First-principles data

crystal & theory & remark & result \\
\hline
elementary step CHCHCHCCCHO* + * → CCHCHCCCHO* + H* on Rh(211) & harmonic transition-state theory on r²SCAN+rVV10//rev-vdW-DF2 & the same calculation in rev-vdW-DF2 missed its lab check on barriers; the slab's lower magnetic state isn't used & decadic logarithm of the forward rate coefficient in s⁻¹ at 200 °C 10.7; decadic logarithm of the forward rate coefficient in s⁻¹ at 300 °C 11.1; decadic logarithm of the forward rate coefficient in s⁻¹ at 400 °C 11.4; log10 of the backward rate constant in site⁻¹ s⁻¹ at 300 °C and unit coverages 5.9 \\
elementary step SiH$_{2}$Cl* + * → SiHCl* + H* on Mo(321) & harmonic transition-state theory on optB88-vdW//rev-vdW-DF2 & the same calculation in rev-vdW-DF2 missed its lab check on barriers & decadic logarithm of the forward rate coefficient in s⁻¹ at 200 °C 12.4; decadic logarithm of the forward rate coefficient in s⁻¹ at 300 °C 12.6; decadic logarithm of the forward rate coefficient in s⁻¹ at 400 °C 12.7; log10 of the backward rate constant in site⁻¹ s⁻¹ at 300 °C and unit coverages 8.6 \\
reaction Ru(C2H5)Cp(CO)* → RuCp(CO)* + C2H5* on Ru(10-11) & harmonic transition-state theory on rev-vdW-DF2 & this method missed its lab check on barriers; a bond is so stretched that an adsorbate may be little more than its pieces; the barrier may be far too high, as the path may not begin at the reactant's lowest pose; the path may not begin at the reactant's pose & decadic logarithm of the forward rate coefficient in s⁻¹ at 200 °C 2.2; decadic logarithm of the forward rate coefficient in s⁻¹ at 300 °C 3.9; decadic logarithm of the forward rate coefficient in s⁻¹ at 400 °C 5.0 \\
the reaction Mo(OH)Cl4* → MoOCl4* + H* on Si-terminated tetragonal MoSi2(112) & harmonic transition-state theory on RPBE//rev-vdW-DF2 & - & decadic logarithm of the forward rate coefficient in s⁻¹ at 200 °C 3.5; decadic logarithm of the forward rate coefficient in s⁻¹ at 300 °C 5.2; decadic logarithm of the forward rate coefficient in s⁻¹ at 400 °C 6.4 \\
reaction C2H2* → 2 CH* on Si-terminated C54-TiSi2(111) & harmonic transition-state theory on optB88-vdW//rev-vdW-DF2 & the same calculation in rev-vdW-DF2 missed its lab check on barriers & decadic logarithm of the forward rate coefficient in s⁻¹ at 200 °C 0.4; decadic logarithm of the forward rate coefficient in s⁻¹ at 300 °C 2.6; decadic logarithm of the forward rate coefficient in s⁻¹ at 400 °C 4.2; log10 of the backward rate constant in site⁻¹ s⁻¹ at 300 °C and unit coverages 3.8; log10 of the reactive sticking probability at 300 °C 0.0 \\
elementary step PF$_{2}$O* + * → PFO* + F* on Ir(111) & harmonic transition-state theory on RPBE//rev-vdW-DF2 & - & decadic logarithm of the forward rate coefficient in s⁻¹ at 200 °C -2.9; decadic logarithm of the forward rate coefficient in s⁻¹ at 300 °C -0.1; decadic logarithm of the forward rate coefficient in s⁻¹ at 400 °C 1.8; log10 of the backward rate constant in site⁻¹ s⁻¹ at 300 °C and unit coverages 5.8 \\